1. CuPt<sub>2</sub>Ni<sub>3</sub>Co<sub>4</sub> (space group No. 8): EAM (force field) modulus of rigidity (Hill average) 62.93 GPa, modulus of elasticity (Hill average) 170.5 GPa, highest zone-center phonon frequency of the computed cell 304.4 cm^-1, mixing enthalpy with respect to Cm Co<sub>4</sub>Ni<sub>5</sub>Cu and Cm Co<sub>4</sub>Pt<sub>5</sub>Cu -55.87 meV atom⁻¹, VRH Poisson's ratio 0.354, v<sub>L</sub> (polycrystal) 4.728 km/s
2. ordered Ba<sub>2</sub>PdTe<sub>0.25</sub>S<sub>0.75</sub> (space group No. 12): PET-OMAD-S+D3(BJ) (machine-learned potential) modulus of rigidity (Hill average) 20.14 GPa, modulus of elasticity (Hill average) 51.63 GPa, highest zone-center phonon frequency of the computed cell 184.3 cm^-1, mixing enthalpy with respect to Imma Ba<sub>2</sub>PdS and Imma Ba<sub>2</sub>PdTe 9.320 meV atom⁻¹, VRH Poisson's ratio 0.282, v<sub>L</sub> (polycrystal) 3.410 km/s
3. Sr2SiGeH12 (space group R-3m): PBEsol modulus of rigidity (Hill average) 24.30 GPa, modulus of elasticity (Hill average) 61.95 GPa, C11 86.32 GPa, C12 22.97 GPa, C13 10.82 GPa, C33 161.0 GPa
4. ordered Cd<sub>0.8</sub>Zn<sub>0.2</sub>S<sub>0.2</sub>Te<sub>0.2</sub>Se<sub>0.6</sub> (space group No. 5): Stillinger-Weber (force field) modulus of rigidity (Hill average) 30.68 GPa, modulus of elasticity (Hill average) 77.86 GPa, highest zone-center phonon frequency of the computed cell 365.8 cm^-1, mixing enthalpy with respect to Imm2 Cd<sub>4</sub>ZnSTe<sub>4</sub> and Imm2 Cd<sub>4</sub>ZnSSe<sub>4</sub> 8.065 meV atom⁻¹, VRH Poisson's ratio 0.269, v<sub>L</sub> (polycrystal) 4.180 km/s
5. CoPtCu3 (space group Cm): PET-OMat-S (machine-learned potential) modulus of rigidity (Hill average) 66.18 GPa, modulus of elasticity (Hill average) 175.6 GPa, VRH Poisson's ratio 0.327, v<sub>L</sub> (polycrystal) 4.694 km/s, isotropic aggregate V<sub>S</sub> 2.381 km/s, Debye characteristic temperature from elastic data 341.0 K
6. Cu<sub>2</sub>ScSi (space group No. 63): PET-MAD-S 1.6 (machine-learned potential) modulus of rigidity (Hill average) 65.21 GPa, modulus of elasticity (Hill average) 166.5 GPa, VRH Poisson's ratio 0.277, v<sub>L</sub> (polycrystal) 6.060 km/s, isotropic aggregate V<sub>S</sub> 3.368 km/s, Debye characteristic temperature from elastic data 458.5 K
7. MgNi6Ga8 (space group R-3): SevenNet-l3i5 (machine-learned potential) modulus of rigidity (Hill average) 37.93 GPa, modulus of elasticity (Hill average) 102.1 GPa, C11 154.0 GPa, C12 79.97 GPa, C13 76.96 GPa, C33 235.2 GPa
8. SrAcO2I (space group I4mm): r²SCAN modulus of rigidity (Hill average) 17.48 GPa, modulus of elasticity (Hill average) 45.05 GPa, C11 92.85 GPa, C12 25.61 GPa, C13 16.75 GPa, C33 42.01 GPa
9. KGeF<sub>2</sub>Cl (space group No. 11): r²SCAN modulus of rigidity (Hill average) 7.14 GPa, modulus of elasticity (Hill average) 18.07 GPa, VRH Poisson's ratio 0.266, v<sub>L</sub> (polycrystal) 2.828 km/s, isotropic aggregate V<sub>S</sub> 1.597 km/s, Debye characteristic temperature from elastic data 188.8 K
10. RbAgCdSe2 (space group I-4m2): r²SCAN modulus of rigidity (Hill average) 11.87 GPa, modulus of elasticity (Hill average) 31.13 GPa, VRH Poisson's ratio 0.312, v<sub>L</sub> (polycrystal) 2.794 km/s, isotropic aggregate V<sub>S</sub> 1.461 km/s, Debye characteristic temperature from elastic data 160.8 K
11. Cu<sub>2</sub>RbFrTe<sub>2</sub> (space group No. 8): PET-MAD-S 1.6 (machine-learned potential) modulus of rigidity (Hill average) 9.44 GPa, modulus of elasticity (Hill average) 24.35 GPa, VRH Poisson's ratio 0.290, v<sub>L</sub> (polycrystal) 2.409 km/s, isotropic aggregate V<sub>S</sub> 1.310 km/s, Debye characteristic temperature from elastic data 133.3 K
12. Bi<sub>4</sub>Pt<sub>3</sub>Te<sub>2</sub> (space group No. 157): PET-OMat-S (machine-learned potential) modulus of rigidity (Hill average) 12.02 GPa, modulus of elasticity (Hill average) 31.36 GPa, C11 54.35 GPa, C12 17.27 GPa, C13 20.64 GPa, C33 27.28 GPa
13. HgCd<sub>5</sub>Se<sub>6</sub> (space group No. 157): PBEsol modulus of rigidity (Hill average) 14.63 GPa, modulus of elasticity (Hill average) 40.12 GPa, mixing enthalpy with respect to P63mc CdSe and P63mc HgSe 2.305 meV atom⁻¹, VRH Poisson's ratio 0.371, v<sub>L</sub> (polycrystal) 3.444 km/s, isotropic aggregate V<sub>S</sub> 1.558 km/s
14. Ga<sub>2</sub>AuPt (space group No. 26): SevenNet-0 (machine-learned potential) (remark: doubtful: it relaxed to a cell whose proportions differ from the given one's by over 8%) modulus of rigidity (Hill average) 15.98 GPa, modulus of elasticity (Hill average) 45.44 GPa, VRH Poisson's ratio 0.422, v<sub>L</sub> (polycrystal) 3.069 km/s, isotropic aggregate V<sub>S</sub> 1.128 km/s, Debye characteristic temperature from elastic data 146.7 K
15. Pd<sub>5</sub>Mo (space group No. 65): PET-MAD-S 1.6 (machine-learned potential) modulus of rigidity (Hill average) 67.49 GPa, modulus of elasticity (Hill average) 179.4 GPa, VRH Poisson's ratio 0.329, v<sub>L</sub> (polycrystal) 4.770 km/s, isotropic aggregate V<sub>S</sub> 2.409 km/s, Debye characteristic temperature from elastic data 326.4 K
16. ordered ZnSn<sub>0.5</sub>Si<sub>0.5</sub>As<sub>2</sub> (space group No. 121): PBEsol modulus of rigidity (Hill average) 36.72 GPa, modulus of elasticity (Hill average) 93.38 GPa, C11 101.4 GPa, C12 51.15 GPa, C13 51.70 GPa, C33 101.1 GPa
17. ordered Hf<sub>1.5</sub>Zr<sub>0.5</sub>Pt<sub>2</sub>GaBi (space group No. 5): PET-OMAD-S (machine-learned potential) modulus of rigidity (Hill average) 59.30 GPa, modulus of elasticity (Hill average) 155.6 GPa, highest zone-center phonon frequency of the computed cell 225.4 cm^-1, mixing enthalpy with respect to I-42d Zr<sub>2</sub>Pt<sub>2</sub>GaBi and I-42d Hf<sub>2</sub>Pt<sub>2</sub>GaBi -0.436 meV atom⁻¹, VRH Poisson's ratio 0.312, v<sub>L</sub> (polycrystal) 4.071 km/s
18. ordered Ba<sub>0.5</sub>Sr<sub>0.5</sub>In<sub>2</sub>P<sub>2</sub> (space group No. 10): PBEsol modulus of rigidity (Hill average) 34.00 GPa, modulus of elasticity (Hill average) 84.47 GPa, highest zone-center phonon frequency of the computed cell 305.4 cm^-1, mixing enthalpy with respect to R-3m SrIn<sub>2</sub>P<sub>2</sub> and R-3m BaIn<sub>2</sub>P<sub>2</sub> 3.298 meV atom⁻¹, VRH Poisson's ratio 0.242, v<sub>L</sub> (polycrystal) 4.447 km/s
19. Ru<sub>3</sub>Ti<sub>2</sub>Zr (space group No. 123): PET-MAD-S 1.6 (machine-learned potential) modulus of rigidity (Hill average) 75.91 GPa, modulus of elasticity (Hill average) 193.9 GPa, C11 316.2 GPa, C12 53.61 GPa, C13 67.72 GPa, C33 296.6 GPa
20. MgIr4 (space group I4/m): PET-MAD-S 1.6 (machine-learned potential) modulus of rigidity (Hill average) 139.7 GPa, modulus of elasticity (Hill average) 341.2 GPa, C11 354.6 GPa, C12 121.0 GPa, C13 131.1 GPa, C33 359.9 GPa
21. Tl<sub>2</sub>LaAcTe<sub>2</sub>Se<sub>2</sub> (space group No. 10): SevenNet-l3i5 (machine-learned potential) modulus of rigidity (Hill average) 12.33 GPa, modulus of elasticity (Hill average) 31.99 GPa, highest zone-center phonon frequency of the computed cell 116.5 cm^-1, mixing enthalpy with respect to P2/m AcLaTl<sub>2</sub>Se<sub>4</sub> and P2/m AcLaTl<sub>2</sub>Te<sub>4</sub> 19.74 meV atom⁻¹, VRH Poisson's ratio 0.298, v<sub>L</sub> (polycrystal) 2.557 km/s
22. SrCa3Mg4 (space group P4/mmm): MACE-MPA-0 (machine-learned potential) modulus of rigidity (Hill average) 14.78 GPa, modulus of elasticity (Hill average) 36.72 GPa, C11 49.05 GPa, C12 3.03 GPa, C13 18.87 GPa, C33 34.02 GPa
23. La4AlIn3Se8 (space group Cm): PET-OMat-S (machine-learned potential) modulus of rigidity (Hill average) 29.61 GPa, modulus of elasticity (Hill average) 74.81 GPa, highest zone-center phonon frequency of the computed cell 289.2 cm^-1, mixing enthalpy with respect to Pmc21 LaInSe<sub>2</sub> and Pmc21 LaAlSe<sub>2</sub> 5.170 meV atom⁻¹, VRH Poisson's ratio 0.263, v<sub>L</sub> (polycrystal) 3.890 km/s
24. Ga<sub>5</sub>AlAuLa (space group No. 99): PET-OMAD-S (machine-learned potential) modulus of rigidity (Hill average) 17.54 GPa, modulus of elasticity (Hill average) 48.72 GPa, highest zone-center phonon frequency of the computed cell 341.3 cm^-1, mixing enthalpy with respect to P4/mmm LaAuGa<sub>6</sub> and P4/mmm LaAuAl<sub>6</sub> 24.36 meV atom⁻¹, VRH Poisson's ratio 0.389